Computed values

formula; space group; functional; NN Cu–Cu separation [Å]; NN Fe–Fe separation [Å]
FeCu5; C2/m; r²SCAN; 2.51; 2.51